With DFT-r2SCAN, we obtain for the (100) surface of Ni2Si [Pnma] (ending in Ni over Ni and Si) a direction-averaged surface stress (tensile positive) of 2.4 N/m. Calculations on the (10-10) surface of SrMgCoF6 [P-31c] (ending in half a plane of Sr2F4 over MgCo, from the bulk band edges) with r2SCAN+U yield an E_vac − E_CBM of 2.15 eV. With r2SCAN+rVV10, we obtain for the (0001) surface plane of HgGa4As4Se [#160] (terminated by a half-occupied layer of Hg, with As beneath and, on the other side, terminated by a half-occupied layer of Hg, with Se beneath) an avg. surface energy γs of 0.81 J/m^2 and an average tensile surface stress (τ11 + τ22)/2 of 0.9 N/m. With r2SCAN+rVV10, we obtain for the (101) surface of SrSn2Se3 [Immm] (ending in SnSe over SrSe) a change in distance of the outermost Se atoms from the slab midplane on relaxation of -0.13 Å and a change in distance of the outermost Sn atoms from the slab midplane on relaxation of -0.26 Å. With DFT-HSE06, we obtain for the (20-1) surface plane of ZnSiAsP [#9] (ZnP-terminated, with SiAs beneath, from the bulk band edges) an ionization potential (IP) of 5.55 eV. Calculations on the Cl_{O} defect in PbSb2O6-type CaSb2O6 [#162] (in the growth limit that most favours this defect) with r2SCAN with HSE06 band edges (remark: further charges may be stable) yield a formation energy in the +1 charge state with the Fermi level at the valence band maximum of -1.23 eV and a formation energy in the -1 charge state with the Fermi level at the valence band maximum of 7.81 eV. Calculations on a random alloy of Nb0.5Cr0.5 [Im-3m] with DFT-r2SCAN yield a ⟨dNN(Nb–Nb)⟩ of 2.77 Å, an average Nb–Cr nearest-neighbor distance of 2.73 Å and a ⟨dNN(Cr–Cr)⟩ of 2.68 Å. Calculations on the (101) surface plane of Bi2AlSe2BrCl4 [#2] (terminated by a half-occupied layer of Br, with Cl beneath, from the bulk band edges) with r2SCAN+rVV10 yield an ionization potential (IP) of 6.77 eV. With DFT-HSE06, we obtain for the Fe_{Al} defect in Sr3AlP3 [#64] a (+/0) defect level above the top of the valence band of 0.12 eV, a (+/0) defect level below the bottom of the conduction band of 1.67 eV, a (0/-) defect level above the top of the valence band of 1.12 eV and a (0/-) defect level below the bottom of the conduction band of 0.68 eV. With DFT-r2SCAN, we obtain for the (0001) surface plane of α-Zr2N2S (terminated by a half-occupied layer of S, with Zr beneath, from the bulk band edges) an ionization potential (IP) of 6.33 eV. With DFT-r2SCAN, we obtain for the (100) surface plane of CaY4Ag5 [#123] (terminated by 5 Ag, with CaY4 beneath) a work function of 3.97 eV. With r2SCAN+rVV10, we obtain for PdSn4Se3 [#6] an exfoliation energy per unit area of 31.6 meV/Å², an exfoliation energy E_exf of 66 meV per atom, an exfoliation energy relative to a lower-energy bulk stacking of 33.6 meV/Å², a N(EF) of the monolayer of 0.20 per eV per atom and a vacuum level difference between the two sides of the monolayer of 0.73 eV. Calculations on the (210) surface plane of Lu2TiO5 [#62] (terminated by 4 O, with O beneath, from the bulk band edges) with DFT-r2SCAN yield an E_vac − E_CBM of 2.91 eV. Calculations on the (001) surface of BaSrCuO3 [C2/m] (ending in Ba over O) with DFT-r2SCAN (remark: The ionisation energy lies outside the usual range, so it may be wrong) yield an atom-projected moment m of the Cu atoms closest to the surface of 0.49 μ_B. With DFT-HSE06, we obtain for Be on Al's site in MgAl2SiN4 [I-42m] a (0/-) defect level above the top of the valence band of 0.90 eV and a (0/-) defect level below the bottom of the conduction band of 3.59 eV. Calculations on the (111) surface plane of Ba2EuReO6 [#225] (terminated by a half-occupied layer of Eu, with Ba beneath) with DFT-r2SCAN yield a surface energy σ of 1.04 J/m^2. With DFT-r2SCAN, we obtain for the (10-11) surface of V4ZnGeC2 [P-6m2] (ending in V over C) a work function of 3.55 eV. With r2SCAN+rVV10, we obtain for La2SnBr8 [#12] an E_above_hull of 45 meV per atom, an atomisation energy per atom of 4.02 eV atom⁻¹, a crystallographic density Dx of 4.82 g/cm3 and a spin-orbit-corrected formation energy per atom of -1.849 eV atom⁻¹. With DD-RSH-CAM, we obtain for the As_{Si} defect in chalcopyrite CdSiP2 a ZPL energy for hole capture by the 0 charge state of 1.61 eV, a lattice relaxation energy for hole capture by the 0 charge state of 0.24 eV, an average vibrational quantum for hole capture by a center of charge 0 of 39 meV, a lower bound to the Huang-Rhys S factor for hole capture at a centre in charge state 0 of 6.1, a classical activation barrier to radiationless hole capture at a centre of charge 0 of 1.96 eV and an emission peak energy for radiative hole capture in charge state 0 of 1.37 eV. With DFT-HSE06, we obtain for the (20-1) surface plane of Ag2Ga2Se3S [#5] (Ag-terminated, with S beneath, from the bulk band edges) an E_vac − E_CBM of 4.32 eV. Calculations on the (111) surface of MnCuSb [F-43m] (ending in Sb over Cu) with DFT-r2SCAN yield a work function of 5.11 eV. Calculations on the N_{Se} defect in YBiSe3 [#11] (2e (0.98, 0.25, 0.66)) with DFT-HSE06 yield a (+/-) defect level above the top of the valence band of 0.29 eV and a (+/-) defect level below the bottom of the conduction band of 1.63 eV. Calculations on the (100) surface plane of Ag2Zn2F7 [#227] (terminated by F (out of 5 F), with F, AgZn2 (out of Ag2Zn2) and F beneath) with DFT-r2SCAN yield a work function of 6.93 eV. Calculations on the Cl_{O} defect in Ag2W2O7 [#2] (2i position, fractional coordinates 0.17, 0.51, 0.7) with r2SCAN with HSE06 band edges yield a (+/0) defect level above the top of the valence band of 2.12 eV and a (+/0) defect level below the bottom of the conduction band of 0.74 eV.